Q: What does PBE0-D3(BJ)//ωB97X-D3(BJ) give for gaseous Al(NEtMe)3 (name: tris(ethylmethylamido)aluminium) (remark: not checked against measurements)?
A: The adiabatic ionization energy is 7.19 eV.

Task: estimate the CCSD(T)//ωB97X-D3(BJ) result for gaseous TiI2 (name: titanium diiodide) (remark: not checked against measurements).
Answer: adiabatic ionization energy 7.79 eV

Q: What does r²SCAN-D4//ωB97X-D3(BJ) give for gaseous Cu(dmap) (name: (1-dimethylamino-2-propoxo)copper) (remark: not checked against measurements)?
A: The adiabatic ionization energy is 6.65 eV, the vertical electron affinity is 0.42 eV, the adiabatic electron affinity is 0.65 eV and the anion vertical detachment energy is 0.96 eV.

Task: estimate the ωB97M-V//ωB97X-D3(BJ) result for gaseous Al(NH2)3 (name: triamidoaluminium) (remark: not checked against measurements).
Answer: adiabatic ionization energy 8.99 eV

Q: What does ωB97M-V//ωB97X-D3(BJ) give for gaseous CF3OCHF2 (name: difluoromethyl trifluoromethyl ether) (remark: the ion is at best metastable)?
A: The adiabatic ionization energy is 12.57 eV.

Q: What does ωB97M-V//ωB97X-D3(BJ) give for gaseous InF2(thf) (name: difluoro(tetrahydrofuran)indium) (remark: not checked against measurements)?
A: The adiabatic ionization energy is 7.23 eV.

Q: What does B2GP-PLYP-D3(BJ)//ωB97X-D3(BJ) give for gaseous [ZnF2]2 (name: zinc difluoride dimer) (remark: not checked against measurements)?
A: The adiabatic ionization energy (the cation is rearranged) is 12.85 eV, the vertical electron affinity is 0.89 eV, the adiabatic electron affinity (the anion is rearranged) is 1.88 eV and the anion vertical detachment energy (the anion is rearranged) is 3.67 eV.

Task: estimate the r²SCAN-D4//ωB97X-D3(BJ) result for gaseous PtI4 (name: platinum tetraiodide) (remark: not checked against measurements).
Answer: adiabatic ionization energy (the cation is rearranged) 8.73 eV and adiabatic electron affinity 3.99 eV

Q: What does ωB97M-V//ωB97X-D3(BJ) give for gaseous ZrCl3(PMe3) (name: trichloro(trimethylphosphine)zirconium) (remark: not checked against measurements)?
A: The adiabatic ionization energy is 5.96 eV.

Q: What does r²SCAN-D4//ωB97X-D3(BJ) give for gaseous CF3CH=CHF (name: (E)-1,3,3,3-tetrafluoropropene)?
A: The adiabatic ionization energy is 10.52 eV.

Task: estimate the CCSD(T)//ωB97X-D3(BJ) result for gaseous AsF5 (name: arsenic pentafluoride) (remark: not checked against measurements).
Answer: adiabatic ionization energy (the cation is in loosely held pieces) 13.59 eV, vertical electron affinity 0.34 eV, adiabatic electron affinity 2.39 eV and anion vertical detachment energy 4.31 eV

Task: estimate the r²SCAN-D4//ωB97X-D3(BJ) result for gaseous InCl(OiPr) (name: chloro(isopropoxo)indium) (remark: not checked against measurements; the ion is at best metastable).
Answer: adiabatic ionization energy 7.53 eV

Task: estimate the ωB97M-V//ωB97X-D3(BJ) result for gaseous CoF(OH) (name: fluoro(hydroxo)cobalt) (remark: not checked against measurements).
Answer: adiabatic ionization energy 10.24 eV, vertical electron affinity 1.49 eV, adiabatic electron affinity 1.61 eV and anion vertical detachment energy 1.81 eV

Task: estimate the CCSD(T)//ωB97X-D3(BJ) result for gaseous NiI (name: nickel monoiodide) (remark: not checked against measurements; includes a large, rough spin-orbit shift; a ground state's spin is unsure).
Answer: adiabatic ionization energy 8.66 eV

Q: What does CCSD(T)//ωB97X-D3(BJ) give for gaseous SnOF (name: fluorooxotin) (remark: not checked against measurements; a ground state's spin is unsure)?
A: The adiabatic ionization energy is 9.92 eV.

Q: What does ωB97M-V//ωB97X-D3(BJ) give for gaseous GeMe2(OSiH3) (name: dimethyl(siloxo)germanium) (remark: not checked against measurements)?
A: The adiabatic ionization energy is 6.45 eV.

Q: What does CCSD(T)//ωB97X-D3(BJ) give for gaseous IrF3Cl (name: chlorotrifluoroiridium) (remark: not checked against measurements; a ground state's spin is unsure)?
A: The adiabatic ionization energy is 11.45 eV.

Q: What does ωB97M-V//ωB97X-D3(BJ) give for gaseous GeOI2 (name: diiodooxogermanium) (remark: not checked against measurements)?
A: The adiabatic ionization energy is 9.47 eV and the adiabatic electron affinity is 2.77 eV.

Task: estimate the B2GP-PLYP-D3(BJ)//ωB97X-D3(BJ) result for gaseous MnOBr2 (name: dibromooxomanganese) (remark: not checked against measurements; spin-contaminated).
Answer: adiabatic ionization energy (the cation is rearranged) 9.37 eV, vertical electron affinity 3.35 eV and adiabatic electron affinity 3.93 eV

Q: What does r²SCAN-D4//ωB97X-D3(BJ) give for gaseous TiCl (name: titanium monochloride) (remark: not checked against measurements)?
A: The adiabatic ionization energy is 7.18 eV, the vertical electron affinity is 0.86 eV, the adiabatic electron affinity is 0.88 eV and the anion vertical detachment energy is 0.96 eV.

Task: estimate the ωB97M-V//ωB97X-D3(BJ) result for gaseous CF2I2 (name: difluorodiiodomethane) (remark: not checked against measurements).
Answer: adiabatic ionization energy (the cation is rearranged) 9.53 eV, vertical electron affinity 0.63 eV, adiabatic electron affinity 1.68 eV and anion vertical detachment energy 2.74 eV

Q: What does CCSD(T)//ωB97X-D3(BJ) give for gaseous ZrF (name: zirconium monofluoride) (remark: not checked against measurements; a ground state's spin is unsure)?
A: The adiabatic ionization energy is 6.90 eV, the vertical electron affinity is 0.72 eV and the adiabatic electron affinity is 0.78 eV.

Q: What does PBE0-D3(BJ)//ωB97X-D3(BJ) give for gaseous Cu(acac)(OH2) (name: (acetylacetonato)(aqua)copper) (remark: not checked against measurements; the double hybrid and the other functionals disagree; a structure keeps a stray imaginary mode)?
A: The adiabatic ionization energy is 6.51 eV.

Task: estimate the B2GP-PLYP-D3(BJ)//ωB97X-D3(BJ) result for gaseous GaEt (name: ethylgallium) (remark: not checked against measurements).
Answer: adiabatic ionization energy 7.33 eV

Task: estimate the ωB97M-V//ωB97X-D3(BJ) result for gaseous HfCl3(PMe3) (name: trichloro(trimethylphosphine)hafnium) (remark: not checked against measurements).
Answer: adiabatic ionization energy 5.54 eV

Q: What does r²SCAN-D4//ωB97X-D3(BJ) give for gaseous AgI (name: silver monoiodide) (remark: not checked against measurements; includes a large, rough spin-orbit shift)?
A: The adiabatic ionization energy is 8.68 eV.

Q: What does PBE0-D3(BJ)//ωB97X-D3(BJ) give for gaseous AlH(NH2)2 (name: diamidohydridoaluminium) (remark: not checked against measurements)?
A: The adiabatic ionization energy is 8.98 eV.

Q: What does r²SCAN-D4//ωB97X-D3(BJ) give for gaseous GaFBr2 (name: dibromofluorogallium) (remark: not checked against measurements)?
A: The adiabatic ionization energy is 10.66 eV, the vertical electron affinity is 0.75 eV, the adiabatic electron affinity is 2.06 eV and the anion vertical detachment energy is 3.23 eV.

Q: What does r²SCAN-D4//ωB97X-D3(BJ) give for gaseous IrClBr2 (name: dibromochloroiridium) (remark: not checked against measurements; a ground state's spin is unsure)?
A: The adiabatic ionization energy is 8.96 eV, the adiabatic electron affinity is 3.08 eV and the anion vertical detachment energy is 3.22 eV.

Q: What does PBE0-D3(BJ)//ωB97X-D3(BJ) give for gaseous AlMe(nPr) (name: methyl(propyl)aluminium)?
A: The adiabatic ionization energy is 5.90 eV.

Task: estimate the ωB97M-V//ωB97X-D3(BJ) result for gaseous GeCl2(NCO) (name: dichloro(isocyanato)germanium) (remark: not checked against measurements).
Answer: adiabatic ionization energy 8.33 eV

Task: estimate the PBE0-D3(BJ)//ωB97X-D3(BJ) result for gaseous WFCl (name: chlorofluorotungsten) (remark: not checked against measurements; a ground state's spin is unsure).
Answer: adiabatic ionization energy 8.06 eV, vertical electron affinity 1.29 eV, adiabatic electron affinity 1.63 eV and anion vertical detachment energy 1.74 eV